Relaxed structures from a DFT study of Mn on Al's site at the Al core of the 30° Shockley partial in AlAs (F-43m)

They can include metastable forms and reference structures, such as a clean host or a free molecule. Learned potentials proposed many of the starting structures, and made any amorphous part.

The defect in the dipole's cell (Al287As288Mn, charge -1, net moment 5 μB), relaxed in r2SCAN:
576
Lattice="21.4726 -19.6914 0.9582 20.3661 19.6914 -0.876 0 0 16.0645" pbc="T T T"
As 12.514 9.421 -0.373
Al 14.85 10.235 -0.251
Al 28.768 10.235 -0.315
As 17.218 6.142 -0.204
As 24.186 6.131 -0.179
Al 26.498 6.947 -0.235
Al 19.544 6.952 -0.173
As 19.515 9.41 -0.185
As 26.464 9.405 -0.236
Al 21.835 10.224 -0.182
As 14.877 12.695 -0.223
Al 17.208 13.512 -0.15
Al 24.148 13.5 -0.176
Al 17.288 3.688 -0.139
Al 24.26 3.672 -0.124
As 21.836 12.683 -0.145
As 17.281 15.971 -0.06
As 24.173 15.96 -0.099
Al 15.239 0.417 0.037
Al 22.069 0.397 0.025
Al 19.609 16.806 -0.039
As 12.993 -0.459 0.126
Al 26.899 -2.871 0.236
Al 13.015 -2.923 0.28
As 29.346 -6.938 0.389
As 31.703 -3.592 0.357
Al 10.743 -6.308 0.465
Al 31.677 -6.041 0.471
As 10.778 -3.896 0.471
As 8.401 -7.013 0.593
Al 6.103 -2.898 0.712
Al 34.021 -2.831 0.823
As 6.151 -0.424 0.851
Al 3.911 0.448 0.958
As 41.279 -0.421 1.066
Al 38.974 0.407 1.131
As 34.199 -0.379 1.226
As 4.236 2.891 1.207
Al 6.596 3.694 1.272
As 6.654 6.153 1.373
Al 34.543 3.75 1.475
As 34.586 6.202 1.511
As 32.24 3.028 1.63
Al 9 6.948 1.554
Al 11.348 10.283 1.61
As 11.44 2.822 1.665
As 13.708 6.14 1.71
Al 29.954 7.006 1.655
As 29.937 9.455 1.675
As 9.597 -0.612 1.757
Al 13.764 3.683 1.784
Al 27.725 3.684 1.824
As 20.708 6.133 1.842
As 27.66 6.148 1.767
Al 23.027 6.946 1.83
Al 16.04 6.958 1.791
As 16.023 9.416 1.769
As 22.993 9.405 1.822
Al 18.35 10.231 1.822
Al 25.307 10.219 1.781
As 25.299 12.676 1.814
As 30.054 -0.402 1.865
As 18.458 2.861 1.891
As 25.42 2.857 1.888
Al 20.779 3.675 1.901
As 18.366 12.69 1.859
Al 20.687 13.51 1.874
Al 23.06 16.806 1.937
As 23.254 -0.422 2.033
Al 25.568 0.395 1.995
As 20.744 15.971 1.961
As 16.304 -0.415 2.1
Al 11.787 0.408 2.054
Al 18.61 0.408 2.052
As 18.758 -16.819 2.208
Al 21.07 -15.988 2.17
As 21.14 -13.528 2.247
Al 21.139 -6.148 2.249
As 21.074 -3.691 2.178
Al 16.437 -2.872 2.209
Al 23.396 -2.878 2.18
Al 16.526 -12.69 2.307
Al 23.462 -12.708 2.255
As 23.486 -10.25 2.282
As 16.53 -10.233 2.332
Al 18.843 -9.421 2.285
Al 25.813 -9.43 2.325
As 18.821 -6.964 2.268
As 25.805 -6.979 2.295
As 14.138 -3.706 2.308
As 28.058 -3.685 2.255
Al 32.172 0.664 2.277
Al 14.18 -6.166 2.35
Al 28.126 -6.113 2.362
Al 9.564 -3.014 2.397
Mn 30.446 -2.834 2.394
As 30.497 -10.269 2.468
Al 11.893 -9.453 2.464
As 11.879 -7.003 2.496
As 32.838 -6.938 2.518
Al 7.24 -6.205 2.613
Al 35.178 -6.149 2.732
As 7.255 -3.753 2.669
Al 7.501 0.42 2.737
As 35.24 -3.692 2.82
Al 37.586 -2.888 2.911
As 2.843 -0.421 2.975
Al 0.549 0.42 3.034
As 37.812 -0.431 3.115
Al 35.5 0.363 3.213
As 7.819 2.829 3.265
As 35.662 2.851 3.442
Al 33.429 6.993 3.539
Al 10.188 3.599 3.605
As 10.182 6.081 3.591
As 12.514 9.418 3.643
Al 31.138 3.818 3.67
As 31.1 6.256 3.66
Al 12.512 6.947 3.695
Al 28.778 10.245 3.698
As 14.944 2.857 3.831
As 28.88 2.865 3.824
As 17.212 6.134 3.813
As 24.191 6.135 3.836
Al 19.539 6.949 3.844
Al 26.502 6.959 3.78
As 19.516 9.409 3.83
As 26.47 9.417 3.779
Al 14.847 10.239 3.767
Al 21.837 10.227 3.834
As 14.87 12.702 3.795
Al 24.163 13.511 3.839
Al 29.002 0.375 3.913
As 21.948 2.857 3.917
Al 17.278 3.676 3.881
Al 24.26 3.674 3.889
As 21.847 12.689 3.87
Al 17.2 13.513 3.869
As 24.22 15.976 3.914
As 26.69 -0.427 4.035
Al 22.097 0.4 4.03
As 17.261 15.973 3.963
Al 19.588 16.804 3.98
As 19.794 -0.419 4.052
Al 15.084 0.41 4.075
As 22.222 -16.809 4.172
Al 17.594 -15.999 4.23
Al 24.551 -15.978 4.181
As 17.605 -3.696 4.213
As 24.556 -3.695 4.219
Al 19.913 -2.875 4.179
Al 26.89 -2.884 4.216
As 12.746 -0.426 4.19
As 17.666 -13.531 4.3
As 24.627 -13.52 4.266
Al 19.979 -12.707 4.263
Al 26.961 -12.699 4.33
As 19.998 -10.245 4.291
As 26.998 -10.237 4.345
Al 22.319 -9.426 4.286
As 15.352 -6.975 4.342
As 22.303 -6.968 4.267
Al 17.661 -6.153 4.278
Al 24.63 -6.151 4.286
Al 12.956 -2.882 4.301
As 13.068 -10.254 4.441
Al 15.373 -9.43 4.352
Al 29.334 -9.403 4.45
As 29.354 -6.933 4.391
Al 10.688 -6.148 4.489
Al 31.701 -6.074 4.519
As 10.644 -3.656 4.501
As 31.786 -3.628 4.451
As 8.394 -6.992 4.608
Al 6.174 -2.896 4.723
As 6.437 -0.43 4.817
Al 34.101 -2.882 4.871
Al 4.094 0.417 4.944
Al 32.273 0.647 4.87
As 41.213 -0.422 5.095
Al 38.912 0.41 5.165
As 4.266 2.873 5.214
As 34.417 -0.454 5.261
Al 6.613 3.682 5.271
As 6.663 6.145 5.377
Al 34.561 3.746 5.473
As 34.59 6.198 5.529
As 32.276 2.985 5.645
Al 9.004 6.944 5.563
Al 11.354 10.259 5.637
As 11.395 2.792 5.705
As 13.695 6.121 5.729
Al 29.948 7.014 5.684
As 29.934 9.46 5.696
Al 13.741 3.657 5.809
Al 27.714 3.688 5.812
As 27.655 6.151 5.782
Al 16.031 6.947 5.806
Al 23.028 6.945 5.844
As 16.02 9.407 5.782
As 22.992 9.403 5.838
Al 18.349 10.226 5.836
Al 25.306 10.215 5.798
As 25.294 12.671 5.836
As 30.266 -0.381 5.933
As 18.463 2.861 5.904
As 25.411 2.857 5.903
Al 20.782 3.675 5.915
As 20.709 6.132 5.857
As 18.368 12.686 5.87
Al 20.69 13.51 5.885
Al 23.065 16.811 5.937
Al 18.624 0.407 6.035
Al 25.537 0.395 6.02
As 20.748 15.971 5.965
As 16.325 -0.422 6.053
As 23.232 -0.424 6.063
As 18.743 -16.817 6.225
Al 21.06 -15.985 6.187
As 21.067 -3.693 6.205
Al 16.438 -2.877 6.208
Al 23.385 -2.879 6.203
As 21.138 -13.523 6.263
Al 16.528 -12.691 6.323
Al 23.46 -12.696 6.272
As 23.492 -10.237 6.297
Al 18.843 -9.422 6.305
Al 25.823 -9.416 6.341
As 18.818 -6.964 6.29
As 25.823 -6.956 6.309
Al 21.136 -6.15 6.269
As 14.139 -3.714 6.285
As 28.132 -3.663 6.268
Al 30.483 -2.815 6.314
Al 11.655 0.393 6.272
As 16.53 -10.234 6.354
Al 11.892 -9.457 6.448
As 11.881 -7.009 6.443
Al 14.184 -6.172 6.35
Al 28.16 -6.123 6.373
As 30.498 -10.274 6.481
As 32.851 -6.969 6.554
Al 7.234 -6.217 6.641
Al 9.536 -3.01 6.634
As 7.231 -3.769 6.723
Al 35.186 -6.163 6.768
As 35.26 -3.704 6.889
As 2.871 -0.412 6.92
Al 37.594 -2.881 6.951
Al 0.57 0.421 7.002
Al 7.367 0.444 6.96
As 37.768 -0.42 7.176
As 9.539 -0.603 7.256
Al 35.459 0.428 7.297
As 7.78 2.863 7.303
As 35.662 2.89 7.471
Al 10.165 3.615 7.636
As 10.173 6.091 7.61
Al 33.423 6.999 7.553
Al 31.122 3.75 7.656
As 31.109 6.206 7.664
Al 12.511 6.941 7.715
As 12.519 9.41 7.667
Al 28.767 10.235 7.717
As 14.966 2.859 7.843
As 28.853 2.878 7.822
As 17.218 6.141 7.827
Al 26.497 6.947 7.799
As 19.515 9.409 7.846
As 26.463 9.405 7.797
Al 14.854 10.227 7.785
Al 21.835 10.224 7.85
As 14.885 12.688 7.816
Al 29.037 0.423 7.891
As 21.944 2.855 7.936
Al 17.287 3.687 7.892
Al 24.258 3.671 7.908
As 24.185 6.131 7.854
Al 19.543 6.952 7.858
As 21.836 12.683 7.887
Al 17.214 13.509 7.885
Al 24.148 13.501 7.855
As 24.173 15.961 7.932
As 26.729 -0.414 8.024
As 17.29 15.968 7.98
Al 19.615 16.806 7.996
As 19.757 -0.416 8.077
Al 15.238 0.417 8.069
Al 22.07 0.398 8.055
As 22.228 -16.809 8.178
Al 24.558 -15.98 8.184
As 17.585 -3.69 8.232
As 24.587 -3.688 8.223
Al 19.897 -2.872 8.198
Al 26.92 -2.865 8.241
As 12.992 -0.459 8.157
Al 17.603 -15.991 8.254
As 17.669 -13.526 8.319
As 24.63 -13.521 8.273
Al 19.982 -12.703 8.281
Al 26.965 -12.711 8.339
As 20.005 -10.242 8.307
Al 22.325 -9.422 8.304
As 22.313 -6.964 8.282
Al 17.649 -6.149 8.296
Al 24.64 -6.146 8.302
Al 13.014 -2.923 8.312
As 26.998 -10.245 8.359
Al 15.361 -9.426 8.369
As 15.336 -6.967 8.362
As 29.345 -6.947 8.414
As 31.697 -3.6 8.424
As 13.047 -10.234 8.457
Al 29.334 -9.42 8.466
Al 10.742 -6.309 8.497
Al 31.679 -6.082 8.515
As 10.777 -3.896 8.502
As 8.4 -7.013 8.625
Al 6.103 -2.897 8.743
Al 34.05 -2.827 8.872
As 6.15 -0.424 8.883
Al 3.91 0.448 8.99
As 41.281 -0.421 9.099
Al 38.977 0.409 9.163
As 4.236 2.891 9.239
As 34.214 -0.378 9.26
Al 6.595 3.693 9.305
As 6.654 6.153 9.406
Al 34.542 3.744 9.507
As 34.583 6.196 9.543
Al 9.001 6.943 9.587
Al 11.35 10.269 9.647
As 11.44 2.821 9.697
As 32.235 3.018 9.662
As 13.71 6.135 9.744
Al 29.953 7.003 9.685
As 29.936 9.452 9.706
As 9.597 -0.613 9.789
Al 13.765 3.679 9.817
As 27.661 6.141 9.797
Al 16.042 6.953 9.824
As 16.027 9.411 9.804
Al 25.306 10.221 9.812
As 25.298 12.678 9.846
As 30.079 -0.431 9.941
As 18.456 2.862 9.922
As 25.419 2.856 9.92
Al 20.776 3.676 9.932
Al 27.726 3.676 9.851
As 20.706 6.133 9.874
Al 23.025 6.947 9.862
As 22.992 9.406 9.854
Al 18.353 10.228 9.855
As 18.371 12.687 9.893
Al 20.691 13.51 9.907
Al 25.566 0.396 10.028
As 20.75 15.97 9.994
Al 23.064 16.806 9.97
As 16.302 -0.415 10.132
As 23.254 -0.422 10.065
Al 11.786 0.407 10.086
Al 18.607 0.409 10.083
As 18.759 -16.817 10.24
Al 21.072 -15.985 10.202
As 21.08 -3.69 10.21
Al 16.434 -2.872 10.241
Al 23.402 -2.877 10.212
As 21.143 -13.525 10.279
Al 16.524 -12.692 10.339
Al 23.465 -12.703 10.287
As 23.492 -10.243 10.314
Al 18.844 -9.421 10.318
As 18.822 -6.964 10.3
As 25.814 -6.966 10.328
Al 21.141 -6.148 10.281
As 14.135 -3.706 10.34
As 28.099 -3.685 10.301
Al 30.428 -2.833 10.35
Al 32.211 0.663 10.334
As 16.53 -10.235 10.364
Al 25.821 -9.424 10.357
Al 14.179 -6.167 10.383
Al 28.147 -6.141 10.399
Al 9.564 -3.014 10.429
As 30.497 -10.273 10.502
Al 11.892 -9.454 10.496
As 11.878 -7.004 10.528
As 32.844 -6.947 10.557
Al 7.239 -6.204 10.645
As 7.254 -3.753 10.701
Al 35.187 -6.158 10.768
Al 7.501 0.42 10.769
As 35.245 -3.698 10.862
Al 37.596 -2.888 10.949
As 2.844 -0.42 11.008
As 37.819 -0.431 11.149
Al 0.55 0.421 11.067
Al 35.512 0.368 11.251
As 7.818 2.829 11.298
As 35.663 2.854 11.476
Al 10.188 3.598 11.638
As 10.182 6.079 11.625
Al 33.43 6.992 11.572
Al 31.141 3.818 11.703
As 31.1 6.255 11.691
Al 12.514 6.941 11.728
As 12.517 9.413 11.676
Al 28.778 10.245 11.729
As 28.884 2.858 11.85
As 17.213 6.132 11.847
Al 26.5 6.961 11.806
As 26.469 9.419 11.808
Al 14.85 10.235 11.799
As 14.873 12.698 11.83
As 14.944 2.856 11.865
As 21.946 2.858 11.947
Al 17.277 3.675 11.914
Al 24.256 3.675 11.92
As 24.19 6.135 11.866
Al 19.54 6.948 11.877
As 19.517 9.408 11.864
Al 21.838 10.226 11.867
As 21.849 12.688 11.903
Al 17.204 13.511 11.902
Al 24.164 13.511 11.872
As 24.222 15.977 11.948
Al 28.994 0.374 11.991
As 17.27 15.97 11.995
Al 19.594 16.804 12.012
As 19.792 -0.419 12.082
As 26.685 -0.423 12.072
Al 15.083 0.409 12.108
Al 22.093 0.401 12.061
As 22.223 -16.808 12.204
Al 24.551 -15.978 12.213
As 17.603 -3.696 12.243
As 24.576 -3.694 12.244
Al 19.91 -2.875 12.207
As 12.745 -0.427 12.223
Al 17.597 -15.997 12.263
As 17.667 -13.53 12.332
As 24.627 -13.519 12.298
Al 19.981 -12.706 12.295
As 20 -10.244 12.323
Al 22.322 -9.424 12.319
As 22.307 -6.965 12.298
Al 17.661 -6.153 12.309
Al 24.635 -6.15 12.324
Al 12.955 -2.882 12.333
Al 26.906 -2.871 12.285
Al 26.96 -12.7 12.363
As 26.997 -10.237 12.38
Al 15.373 -9.43 12.384
As 15.352 -6.975 12.374
As 29.347 -6.94 12.435
As 31.704 -3.584 12.419
As 13.067 -10.255 12.473
Al 29.334 -9.413 12.487
Al 10.688 -6.148 12.521
Al 31.681 -6.071 12.532
As 10.643 -3.656 12.534
As 8.393 -6.991 12.64
Al 6.176 -2.896 12.756
As 6.438 -0.429 12.85
Al 34.082 -2.857 12.878
Al 32.272 0.66 12.926
Al 4.095 0.417 12.977
As 41.215 -0.422 13.128
Al 38.915 0.411 13.201
As 4.267 2.874 13.246
As 34.418 -0.444 13.295
Al 6.613 3.683 13.304
As 6.663 6.145 13.41
Al 34.565 3.749 13.509
As 34.591 6.201 13.562
Al 9.004 6.945 13.596
As 11.396 2.792 13.738
As 32.277 2.998 13.683
Al 29.948 7.017 13.715
As 29.934 9.463 13.726
Al 11.35 10.272 13.657
Al 13.741 3.657 13.843
Al 27.708 3.698 13.835
As 13.696 6.121 13.764
As 27.653 6.158 13.806
Al 16.032 6.947 13.84
As 16.02 9.407 13.816
Al 25.306 10.214 13.83
As 18.464 2.861 13.937
As 25.408 2.859 13.931
Al 20.783 3.675 13.948
As 20.71 6.132 13.89
Al 23.028 6.945 13.876
As 22.992 9.403 13.87
Al 18.349 10.226 13.869
As 18.369 12.685 13.904
As 25.294 12.67 13.868
Al 20.69 13.51 13.918
As 30.266 -0.364 13.989
As 20.75 15.971 13.999
Al 23.066 16.811 13.97
As 16.324 -0.422 14.085
As 23.226 -0.424 14.091
Al 18.623 0.407 14.067
Al 25.528 0.398 14.064
Al 21.061 -15.984 14.22
As 21.066 -3.693 14.229
Al 16.438 -2.877 14.24
Al 23.384 -2.879 14.229
As 18.745 -16.816 14.258
As 21.138 -13.523 14.296
Al 23.46 -12.695 14.305
As 23.493 -10.236 14.33
Al 18.844 -9.421 14.337
As 18.818 -6.964 14.321
As 25.822 -6.955 14.346
Al 21.136 -6.15 14.301
As 14.139 -3.713 14.317
As 28.128 -3.657 14.322
Al 11.656 0.394 14.305
Al 16.529 -12.689 14.356
As 16.531 -10.233 14.386
Al 25.823 -9.415 14.378
Al 14.184 -6.171 14.382
Al 28.157 -6.119 14.423
Al 30.475 -2.8 14.38
As 30.498 -10.272 14.517
Al 11.893 -9.456 14.479
As 11.881 -7.008 14.475
As 32.84 -6.951 14.57
Al 7.235 -6.217 14.673
Al 9.536 -3.01 14.667
Al 35.178 -6.152 14.791
As 7.232 -3.77 14.756
As 35.244 -3.694 14.897
Al 37.584 -2.881 14.97
As 2.872 -0.413 14.952
Al 0.571 0.421 15.035
Al 7.368 0.445 14.993
As 37.767 -0.42 15.207
As 9.539 -0.603 15.289
Al 35.457 0.425 15.345
As 7.78 2.864 15.336
As 35.663 2.889 15.505
As 10.173 6.094 15.643
Al 33.425 7.004 15.586
Al 10.165 3.617 15.668
Al 31.119 3.761 15.697
As 31.11 6.216 15.696
Al 12.509 6.95 15.745
As 28.842 2.914 15.844
Al 29.022 0.469 15.941
As 14.967 2.859 15.877
As 21.946 2.854 15.968
As 19.757 -0.417 16.108
As 26.724 -0.412 16.052
As 22.228 -16.81 16.211
Al 24.558 -15.981 16.217
As 24.566 -3.688 16.246
Al 19.899 -2.873 16.227
Al 17.602 -15.991 16.287
As 24.63 -13.522 16.305
Al 19.982 -12.704 16.313
As 20.003 -10.243 16.339
Al 22.323 -9.423 16.337
As 22.309 -6.966 16.314
Al 17.65 -6.149 16.328
Al 24.635 -6.144 16.34
As 17.586 -3.69 16.263
As 17.669 -13.526 16.351
Al 26.965 -12.71 16.371
As 26.998 -10.245 16.393
Al 15.363 -9.424 16.401
As 15.336 -6.966 16.394
As 13.048 -10.23 16.489
Al 29.332 -9.407 16.5
